Simulation summary

CaRu$_{2}$As$_{2}$ (I4/mmm) by phonons alone in r²SCAN, at 300 K → mean free path of conduction electrons at 300 K with the r2SCAN meta-GGA 9.7 nm
LuNbB$_{4}$ (P6/mmm) by phonons alone in r²SCAN, at 300 K → mean free path of conduction electrons at 300 K with the r2SCAN meta-GGA 23.7 nm
MgCu2Si2 (I4/mmm) by phonons alone in r²SCAN, at 300 K → mean free path of conduction electrons at 300 K with the r2SCAN meta-GGA 12.0 nm
Ti$_{4}$InB$_{2}$C$_{2}$ (R3m) by phonons alone in r²SCAN, at 300 K → mean free path of conduction electrons at 300 K with the r2SCAN meta-GGA 23.2 nm
B2 ScIr (Pm-3m) by phonons alone in r²SCAN, at 300 K → mean free path of conduction electrons at 300 K with the r2SCAN meta-GGA 110.2 nm
Y$_{3}$GaN (Pm-3m) by phonons alone in r²SCAN, at 300 K → mean free path of conduction electrons at 300 K with the r2SCAN meta-GGA 8.6 nm
TiP (titanium phosphide) (P6$_{3}$/mmc) by phonons alone in r²SCAN, at 300 K → mean free path of conduction electrons at 300 K with the r2SCAN meta-GGA 8.5 nm
Nb$_{2}$BAs (P6$_{3}$/mmc) by phonons alone in r²SCAN, at 300 K → mean free path of conduction electrons at 300 K with the r2SCAN meta-GGA 8.7 nm
ScMgRh$_{4}$Tl$_{2}$ (P4/mmm) by phonons alone in r²SCAN, at 300 K → mean free path of conduction electrons at 300 K with the r2SCAN meta-GGA 30.4 nm
Ba2Pt (P-3m1) by phonons alone in r²SCAN, at 300 K → mean free path of conduction electrons at 300 K with the r2SCAN meta-GGA 18.6 nm
NaCaAu$_{4}$ (F-43m) by phonons alone in r²SCAN, at 300 K → mean free path of conduction electrons at 300 K with the r2SCAN meta-GGA 10.1 nm
Hf$_{2}$CuAl$_{5}$ (P4/mmm) by phonons alone in r²SCAN, at 300 K → mean free path of conduction electrons at 300 K with the r2SCAN meta-GGA 17.6 nm
BaPdAs (P-6m2) by phonons alone in r²SCAN, at 300 K → mean free path of conduction electrons at 300 K with the r2SCAN meta-GGA 5.8 nm
SrPtAl$_{4}$Si$_{2}$ (P4/mmm) by phonons alone in r²SCAN, at 300 K → mean free path of conduction electrons at 300 K with the r2SCAN meta-GGA 12.1 nm
Th$_{2}$SnON (I-4m2) by phonons alone in r²SCAN, at 300 K → mean free path of conduction electrons at 300 K with the r2SCAN meta-GGA 6.2 nm
YMgHg$_{2}$ (Fm-3m) by phonons alone in r²SCAN, at 300 K → mean free path of conduction electrons at 300 K with the r2SCAN meta-GGA 13.9 nm